Calculated properties

the reaction Rh(Me-amd)(CO)2(g) + 6 N2O(g) → Rh(s) + 4 CO2(g) + 2 HCN(g) + 7/2 H2(g) + 6 N2(g), Me-amd: N,N'-dimethylacetamidinate by optB88-vdW//rev-vdW-DF2 (remark: this method missed its lab check, putting depositions too far uphill) -> reaction energy (electronic) -11.65 eV, ΔG_rxn (200 °C, each gas at 1 bar) -18.16 eV, ΔG_rxn (300 °C, each gas at 1 bar) -19.29 eV, ΔG_rxn (400 °C, each gas at 1 bar) -20.43 eV
amorphous InGaZnO4 (cooled at 270 K/ps), Ga atom (bonded to 4 O; 3.36 Å from the defect) at interstitial H (charge +1; as a hydroxyl; nearest metals Ga at 2.3 Å, Ga at 2.5 Å, In at 3.2 Å, Ga at 3.4 Å and In at 3.5 Å) by LAK on r²SCAN geometries (remark: such values missed their lab check; a learned potential made the glass; includes a lasting rearrangement of the glass) -> NQCC C_Q for Ga-71 20.7 MHz
HfO2 in the tetragonal P42/nmc phase with 6.25% lanthanum and 6.25% tantalum substitution on the cation sublattice, 0 GPa, Hf28La2Ta2O64 quasirandom supercell, single configuration by r2SCAN (remark: the same calculation in r2SCAN+rVV10 missed its lab check; the tetragonal cell is distorted, and is tetragonal only on average) -> one third of the trace of the static dielectric tensor at fixed strain 34.0, lowest principal clamped static permittivity ε^S 20.7, second-largest principal static permittivity at constant strain 39.3, largest principal low-frequency dielectric constant, clamped (fixed strain) 41.9
β-Si3N4(0001) with 6.0 NH2 and 6.0 NH per nm², reaction N-H* + SiMe3(OMe) → N-SiMe3* + MeOH (first ligand exchange), 1.50 nm² cell by ωB97M-V//r²SCAN+rVV10 (remark: not checked against measurements) -> adsorption energy before reaction (negative if bound) -0.51 eV, overall reaction energy, from separated reactants to separated products 0.15 eV, E_rxn with the gaseous product still adsorbed, relative to the separated reactants -0.10 eV, desorption energy of the volatile product 0.25 eV